Computed values

MgSc2Ga2(100) (space group P4/mbm) (10.8 Å thick film) was studied in DFT (LDA), where its vacuum work function equals 3.69 eV. Within DFT (LDA), thorium monosulphide(110) (space group Fm-3m) (6.0 Å thick film) is found to have a vacuum work function of 3.31 eV. In the lab, ThS (Fm-3m) shows a work function of 3.4 eV (Richardson value, A = 100 A/cm2K2, thermionic emission). Within DFT-r2SCAN, a (001) thin film of Au4Ag (~7 Å thick ({110} of the parent cubic lattice)) is found to have a vacuum work function of 4.96 eV. Within PBE+D4, disilver fluoride(11-20) (space group P-3m1) (5.8 Å thick film) is found to have a vacuum work function of 4.70 eV. Within DFT (LDA), a sheet of GaNbS2Se2 (space group Pm) (2 layers) (remark: doubtful) is found to have a vacuum work function of 5.71 eV. Within DFT-PBE, the (010) surface of VW3Si8 (space group Immm) (11.8 Å film) is found to have a vacuum work function of 4.43 eV. silicon dicarbide(10-11) (space group P-3m1) (11.9 Å thick film) was studied in DFT-PBE, where its vacuum work function equals 4.39 eV. Within PBE+D3(BJ), a two-dimensional structure of TaAsCl (space group R3m) (3-layer slab) (remark: doubtful) is found to have a vacuum work function of 4.95 eV. Within DFT-PBEsol, the (0001) surface of 4H-Au (space group P63/mmc) (16.8 Å film) is found to have a vacuum work function of 5.25 eV. Experiment gives Au (fcc, Fm-3m) a work function of 5.22 eV (293 K, photoelectric). The (110) surface of NbFeSb (space group F-43m) (6.3 Å film) was studied in DFT-r2SCAN (remark: doubtful), where its vacuum work function equals 4.13 eV. IrNiGe2(100) (space group Pmn21) (7.3 Å thick film) was studied in DFT (LDA), where its vacuum work function equals 4.95 eV. L12 Fe3Ge(111) (6.3 Å thick film) was studied in DFT-r2SCAN, where its vacuum work function equals 4.66 eV. A (010) film of InPb (about 10 Å thick ({110} on the underlying cubic axes), with Sn for the outermost In) was studied in DFT (LDA), where its vacuum work function equals 4.04 eV. Within DFT (LDA), copper(II) oxide(101) (space group P42/mmc) (10.2 Å thick film) is found to have a vacuum work function of 5.89 eV. Experiment gives CuO (tenorite, C2/c) a work function of 5.3 eV. D019 Mg3Sn(0001) (5.1 Å thick film) was studied in DFT-PBE, where its vacuum work function equals 3.43 eV. Within DFT (LDA), the (11-20) surface of NiSnSb2 (space group R3m) (8.3 Å film) is found to have a vacuum work function of 4.67 eV.